Task: estimate the r²SCAN result for orthorhombic Ba4Ru3O10 (barium ruthenium oxide) [Cmce].
Answer: n(Ba 5p) per atom summed over filled states 5.9, mean energy of the filled barium 5p states measured from the valence band edge -12.31 eV, n(Ru 4d) per atom summed over filled states 5.9, mean energy of the filled ruthenium 4d states measured from the valence band edge -3.82 eV, n(O 2p) per atom summed over filled states 5.0 and mean energy of the filled oxygen 2p states measured from the valence band edge -3.85 eV

Task: estimate the r²SCAN result for MgRuSi2 [Cmcm].
Answer: reflectance at a wavelength of 450 nm 46 %, reflectance at a wavelength of 550 nm 43 %, reflectance at a wavelength of 633 nm 44 % and reflectance at a wavelength of 650 nm 44 %

Q: What does r²SCAN give for tetragonal CeFeSiN [P4/nmm]?
A: The magnetic moment at the Ce site is 0.74 Bohr magnetons, the magnetic moment at the Fe site is 2.26 Bohr magnetons, the magnetic moment at the Si site is -0.04 Bohr magnetons and the magnetic moment at the N site is -0.05 Bohr magnetons.

Q: What does r²SCAN give for orthorhombic intermetallic TaFe5Pt6 [Cmmm]?
A: The 44 component of the elastic stiffness tensor in Voigt notation is 111 GPa, the 55 component of the elastic stiffness tensor in Voigt notation is 113 GPa and the 66 component of the elastic stiffness tensor in Voigt notation is 174 GPa.

Q: What does r²SCAN give for tetragonal Zr5Si3 (zirconium silicide) [I4/mcm]?
A: The average Bader volume of Zr is 16.2 Å³ and the average Bader volume of Si is 23.6 Å³.

Q: What does r²SCAN give for WPt5 [P-62m]?
A: The ΔEf is -0.18 eV atom⁻¹.

Task: estimate the r²SCAN result for orthorhombic intermetallic CaSn [Cmcm].
Answer: imaginary dielectric function ε2 (interband only) at 3 eV 17 and imaginary dielectric function ε2 (interband only) at 5 eV 6.0

Task: estimate the r²SCAN+U result for rhombohedral Rb2TlNiF6 (rubidium thallium nickel fluoride) [R-3].
Answer: average spin moment per Ni atom including induced moments 2 Bohr magnetons

Task: estimate the r²SCAN + SOC result for monoclinic AgCO2N6 [P2/c].
Answer: VB spin splitting 0.00 meV, spin-splitting parameter α of the valence band 0.00 eV Å, energy separation of the spin-split conduction bands 0.00 meV and linear spin-splitting coefficient of the conduction band 0.00 eV Å

Task: estimate the r²SCAN+rVV10 result for rhombohedral MgHg3Cl8 (magnesium mercury chloride) [R-3m].
Answer: average Bader volume of Mg 5.6 Å³, average Bader volume of Hg 19.5 Å³ and average Bader volume of Cl 28.8 Å³

Q: What does r²SCAN give for rhombohedral Rb2HgZr3O8 (rubidium mercury zirconium oxide) [R3m]?
A: The mean atomic volume is 18.1 A^3/atom.

Q: What does r²SCAN give for monoclinic MgSc2Zr3N6 (magnesium scandium zirconium nitride) [C2/m]?
A: The mean net atomic charge of Mg from Bader analysis is 1.72 e, the mean net atomic charge of Sc from Bader analysis is 1.81 e, the mean net atomic charge of Zr from Bader analysis is 2.15 e and the mean net atomic charge of N from Bader analysis is -1.97 e.

Task: estimate the r²SCAN result for cubic intermetallic HfCo4Ir [F-43m].
Answer: magnetic moment at the Hf site -0.26 Bohr magnetons, magnetic moment at the Co site 1.87 Bohr magnetons and magnetic moment at the Ir site 0.64 Bohr magnetons

Task: estimate the r²SCAN result for ZrPd9Ga2 [P4/mmm] (remark: metallic, and in good metals electrons carry most of the heat).
Answer: B/G ratio 3.04, longitudinal speed of sound 4.83 km/s, transverse elastic wave velocity vt 2.31 km/s, Debye-averaged speed of sound 2.60 km/s, Debye temperature (ΘD) 313 K and minimum lattice thermal conductivity 0.86 W/mK

Task: estimate the r²SCAN+rVV10 result for monoclinic Gd(C2O4)Cl·3H2O [P21/c].
Answer: effective mass of electrons 7.40 m_e

Q: What does r²SCAN+rVV10 give for RbNaSiS3 [P-1]?
A: The calculated minimum direct band gap is 3.53 eV.

Task: estimate the r²SCAN result for monoclinic FeIr2Ge4 (iron iridium germanide) [C2/m].
Answer: size of the spin moment per iron atom with spin-orbit interaction included 2.30 Bohr magnetons

Q: What does r²SCAN+U+rVV10 give for monoclinic Cu3NiCl8 (copper nickel chloride) [C2/m]?
A: The closest Cu–Cl contact distance is 2.28 Å and the closest Ni–Cl contact distance is 2.36 Å.

Task: estimate the r²SCAN result for SrCaPt2Ga4 [Amm2].
Answer: shear modulus G 31.4 GPa, elastic modulus 80.9 GPa, Poisson's ratio (μ) 0.29, density 8.06 g/cc, incompressibility K 58.3 GPa and universal elastic anisotropy (AU) 1.1

Task: estimate the r²SCAN+rVV10 shifted to the HSE06 gap result for monoclinic HgCdTe2 (mercury cadmium telluride) [Cm].
Answer: n(589 nm) at 9° from c 3.34, nb(589 nm) 3.42 and n (λ = 589 nm, E nearly ⊥ bc) 3.41

Q: What does r²SCAN give for cubic intermetallic CaScAgIn [F-43m]?
A: The shear modulus G is 21.7 GPa, the elastic modulus is 58.0 GPa, the Poisson's ratio (μ) is 0.33, the density is 5.40 g/cc, the incompressibility K is 58.1 GPa and the universal elastic anisotropy (AU) is 3.3.

Task: estimate the r²SCAN result for monoclinic intermetallic YMg3Pt [P21/m].
Answer: closest Mg–Pt contact distance 2.75 Å and closest Y–Pt contact distance 2.82 Å

Q: What does r²SCAN give for orthorhombic intermetallic SrLaCu [Pmma]?
A: The minimum Cu–Cu interatomic distance is 2.69 Å, the closest La–Cu contact distance is 3.01 Å and the closest Sr–Cu contact distance is 3.62 Å.

Q: What does r²SCAN give for Co2ZnB [C2/m]?
A: The slope of ln(magnetic moment) vs. ln(volume) is 1.41 and the incompressibility K is 189 GPa.